| Formula | Symmetry | Case | Theory | Remark | Result |
|---|---|---|---|---|---|
| trigonal CN₃Nb₃W | P3m1 | (112̄0) facet, t_film = 5.9 Å | HSE12s | - | density of states within about 0.2 eV of the Fermi level 0.498 states/eV per atom |
| ordered Cd₀.₅Hg₀.₅S | - | (100)-cut slab, parent-cubic {110} orientation, thickness of about 10 Å, with replacement of the outermost sulfur by selenium | r²SCAN | - | electron affinity 4.53 eV |
| Sc4TiSb5 | - | (001) film, about 14 Å thick ({100} on the underlying cubic axes), with Y for the outermost Sc | r²SCAN | - | density of states within about 0.2 eV of the Fermi level 0.348 states/eV per atom |
| trigonal Al₂CeGe₂ | P3̄m1 | - | r²SCAN | - | density of states within about 0.2 eV of the Fermi level 0.941 states/eV per atom; spin polarisation near the Fermi level 71.57 %; largest spin moment on one atom 1.065 μB |
| monoclinic ordered HgS₀.₆Se₀.₄ | C2 | (100) facet, t_film = 18.9 Å | WC | - | calculated band gap 0.33 eV |
| orthorhombic Ag₂In₅Sr | Immm | - | PET-MAD-S 1.6 (machine-learned potential) | - | volume 25.2 Å³ per atom |
| InAl2Sb3 | Imm2 | (010) surface, 6.7 Å film | PET-OMat-S (machine-learned potential) | - | surface energy 0.53 J/m² |
| La3SnO3 | C2/m | Bi substituting for Sn, 1 in 4 | r²SCAN | doubtful: the average over energy may be far from the value at the Fermi level itself, and can even change the other way | density of states within about 0.4 eV of the Fermi level 0.203 states/eV per atom |
| orthorhombic B₂BaGa₂O₇ | Cmcm | neutral B monovacancy (V_B), 24-atom supercell, referenced to the pure elements | SCAN+rVV10 | doubtful: it includes the strain energy of another functional's geometry | formation energy 11.07 eV |
| Ca2MnV2O8 | C2/m | - | PET-OMat-S (machine-learned potential) | - | transverse speed of sound in a polycrystal 3.626 km/s; elastic Debye temperature 523.6 K |
| Al₃Hf₃Pd₂Rh | - | (101̄0)-cut slab, slab thickness of about 12 Å, indexed in the ordered cell, Pd atoms nearest the surface replaced with Ag | PBEsol | - | density of states within about 0.2 eV of the Fermi level 0.739 states/eV per atom |
| CsRbAg2ZrTe4 | P2 | P substituting for Te (site 1 of 2), 1 in 16 | r2SCAN+rVV10 | doubtful: it includes the strain energy of another functional's geometry | substitution energy 1.73 eV |